Simulation summary

1. lithium magnesium hydride LiMgH3 (No. 148), (11-20) surface, t_film = 5.0 Å: HSE distance between the film's outermost nuclei 4.202 Å, shortest distance between two atoms 1.823 Å
2. YHOSe (P21/m), (100) surface, 15.4 Å film: HSE distance between the film's outermost nuclei 13.98 Å, shortest distance between two atoms 0.967 Å
3. Br2 Cl1 Rb1 (010) (No. 8), t_film = 5.1 Å: GGA-PBEsol (remark: doubtful) distance between the film's outermost nuclei 3.554 Å
4. Ta5Mo4Pt (P4/mmm), (101) surface, 12.6 Å film: r²SCAN distance between the film's outermost nuclei 11.70 Å
5. BaH4O2Br2 (C2/c), (001) surface, 7.6 Å film: HSE distance between the film's outermost nuclei 7.649 Å, shortest distance between two atoms 0.963 Å
6. sodium magnesium copper fluoride NaMgCuF6 (No. 149), (11-20) surface, t_film = 5.1 Å: HSE distance between the film's outermost nuclei 4.563 Å
7. F1 H2 K3 (100) (No. 71), t_film = 3.9 Å: HSE distance between the film's outermost nuclei 4.578 Å, shortest distance between two atoms 2.521 Å
8. Pt-Ag-Cu compound Pt3AgCu8 (No. 12), (001) surface, t_film = 12.8 Å: r²SCAN (remark: doubtful: the cells may differ in a second way, such as a distortion that only some of them made, so their differences needn't come from the stated change) distance between the film's outermost nuclei 11.03 Å, shortest distance between two atoms 2.508 Å